Within HSE06, ZnSb2 in Pna2_1 is found to have a computed minimum direct band gap of 1.37 eV.
Within r2SCAN, Ba3LaAlTiO8 in Pc (temperature: 300) is found to have a phonon thermal conductivity along the c axis at 300 K from r2SCAN Boltzmann transport calculations of 1.17 W/m·K.
Ga2Al in P-3m1 was studied in r2SCAN, where its density equals 5.42 g/cm^3, its E_hull (compound itself excluded from the hull) equals 112 meV per atom, its cohesive energy Ec equals 2.98 eV atom⁻¹ and its N(EF) equals 0.37 per eV per atom.
Within LDA, Sc4TiO8 in Amm2 is found to have a computed band-gap energy of 3.41 eV.
vanadium monoxide (VO) in Cmcm was studied in r2SCAN+U, where its energetic preference for ferromagnetism over the lowest-lying alternative ordering equals -423 meV per magnetic atom.
SrNi3Sb2As in P4_2/mmc was studied in r2SCAN, where its volume per atom equals 21.9 A^3/atom.
Within r2SCAN+rVV10, a (011)-oriented surface of TaSbO4 in Pna2_1 is found to have an E_surf of 1.11 J/m².
Within a thermal average over PBEsol's bands (fitted to HSE06's), TlErSe2 in R-3m is found to have an n-type conductivity effective mass from HSE06 bands of 0.870 m₀.
A (11-2)-oriented surface of La5Sn2O12 in C2/m was studied in r2SCAN, where its E_surf equals 0.69 J/m².
Within r2SCAN, GdMnFeO5 in Pbam is found to have a bulk modulus K of 184 GPa.
Li2Zn2Mo2O9 in P-3c1 was studied in HSE06, where its computed minimum direct band gap equals 3.57 eV, its computed fundamental gap including spin–orbit effects equals 3.54 eV, its density equals 5.12 g/cm^3 and its E_hull (compound itself excluded from the hull) equals 126 meV per atom.
Li3Zn in Pm-3m was studied in r2SCAN, where its bulk modulus K equals 23 GPa.
A (10-13)-oriented surface of Sb5Te4 in P-3m1 was studied in r2SCAN+rVV10, where its vacuum work function equals 4.40 eV.
MgIn in P4/mmm (spin-orbit: if heavy) was studied in r2SCAN, where its r2SCAN electron-phonon resistivity at 300 K in the lowest-resistivity direction, including any SOC correction equals 5.10 micro-ohm cm, its maximum-to-minimum directional resistivity ratio from r2SCAN with any spin-orbit coupling correction equals 1.22, its ρph(77 K) from Ziman's formula (r2SCAN, with any SOC correction) equals 1.09 micro-ohm cm, its phonon-limited TCR at 300 K (r2SCAN, including any SOC correction) equals 0.347 % per K, its Drude relaxation time at 300 K equals 9.7 fs and its intraband plasma energy at the r2SCAN level equals 9.63 eV.
Within r2SCAN, Nb6PtGe in Pm-3 (remark: the magnetic order is undecided) is found to have a largest site-resolved magnetic moment of 0.14 μ_B, a saturation magnetization of 0.12 T, a Fermi-level spin polarization magnitude of 14 % and an energetic preference for ferromagnetism over the lowest-lying alternative ordering of 3 meV per magnetic atom.
CaPr2ErZn2 in P4/mmm was studied in r2SCAN, where its bulk modulus K equals 39 GPa.